compound, symmetry, case, functional, result
Ta9Ir, C2/m, -, PBEsol, formation energy per atom -0.17 eV atom⁻¹
TiSn₃SSe₇, P3m1, -0.75% (0001) biaxial strain, HSE06+D3, lattice constant a 3.702 angstrom; c lattice constant 25.22 angstrom; density 5.484 g cm⁻³; mean distance to the closest neighbouring atom 2.631 angstrom; min. Se–1NN distance 2.579 angstrom; longest Se–X distance (X = first-shell neighbor) 2.670 angstrom